Simulation summary

## ordered In$_{0.4}$Al$_{0.6}$P (No. 160), (11-20) face, 8.0 Å slab
r2SCAN results
E$_{vac}$ − E$_{CBM}$: 4.1 eV

## AgP$_2$VS$_6$, 2D form
r2SCAN+D3(BJ)-ATM results
remark: not the ground state
E$_{vac}$ − E$_{CBM}$: 5.5 eV